[r²SCAN] B3 Fe1 Mn1 (Cmcm): mean atoms-in-molecules (AIM) charge on Mn = 0.98 e, mean atoms-in-molecules (AIM) charge on Fe = 0.54 e, mean atoms-in-molecules (AIM) charge on B = -0.51 e
[r2SCAN+rVV10] K3 Np1 Sc3 Te8 (R-3m): mean atoms-in-molecules (AIM) charge on K = 0.79 e, mean atoms-in-molecules (AIM) charge on Sc = 1.72 e, mean atoms-in-molecules (AIM) charge on Np = 1.70 e, mean atoms-in-molecules (AIM) charge on Te = -1.15 e
[r2SCAN+rVV10] In1 Sn1 Te2 (R-3m): mean atoms-in-molecules (AIM) charge on In = 0.67 e, mean atoms-in-molecules (AIM) charge on Sn = 0.67 e, mean atoms-in-molecules (AIM) charge on Te = -0.67 e
[r²SCAN] Ga2 Mg1 Pd4 (Cc): mean atoms-in-molecules (AIM) charge on Mg = 1.60 e, mean atoms-in-molecules (AIM) charge on Pd = -0.65 e, mean atoms-in-molecules (AIM) charge on Ga = 0.49 e
[r²SCAN] B2 Fe5 V1 Zr2 (P4/mbm): mean atoms-in-molecules (AIM) charge on Zr = 1.52 e, mean atoms-in-molecules (AIM) charge on V = 0.81 e, mean atoms-in-molecules (AIM) charge on Fe = -0.41 e, mean atoms-in-molecules (AIM) charge on B = -0.89 e
[r²SCAN] Au2 N1 Pt1 Sr8 (P2/m): mean atoms-in-molecules (AIM) charge on Sr = 1.10 e, mean atoms-in-molecules (AIM) charge on Pt = -2.47 e, mean atoms-in-molecules (AIM) charge on Au = -2.14 e, mean atoms-in-molecules (AIM) charge on N = -2.08 e
[r²SCAN] Ga1 Ir1 Ta1 (P-6m2): mean atoms-in-molecules (AIM) charge on Ta = 1.31 e, mean atoms-in-molecules (AIM) charge on Ir = -1.40 e, mean atoms-in-molecules (AIM) charge on Ga = 0.09 e
[r²SCAN] Ga2 O9 Y4 (P2_1/c): mean atoms-in-molecules (AIM) charge on Y = 2.26 e, mean atoms-in-molecules (AIM) charge on Ga = 1.89 e, mean atoms-in-molecules (AIM) charge on O = -1.42 e
[r²SCAN] Nd1 O4 Sb1 (P2_1/c): mean atoms-in-molecules (AIM) charge on Nd = 2.27 e, mean atoms-in-molecules (AIM) charge on Sb = 3.08 e, mean atoms-in-molecules (AIM) charge on O = -1.34 e
[r2SCAN+U] quadruple perovskite CeCu3Cr4O12: mean atoms-in-molecules (AIM) charge on Ce = 2.34 e, mean atoms-in-molecules (AIM) charge on Cu = 1.25 e, mean atoms-in-molecules (AIM) charge on Cr = 1.93 e, mean atoms-in-molecules (AIM) charge on O = -1.15 e
[r2SCAN+rVV10] I1 Si2 Te2 (P-1): mean atoms-in-molecules (AIM) charge on Si = 0.73 e, mean atoms-in-molecules (AIM) charge on Te = -0.47 e, mean atoms-in-molecules (AIM) charge on I = -0.52 e
[r²SCAN] Fe1 Ir5 (P-62m): mean atoms-in-molecules (AIM) charge on Fe = 0.86 e, mean atoms-in-molecules (AIM) charge on Ir = -0.17 e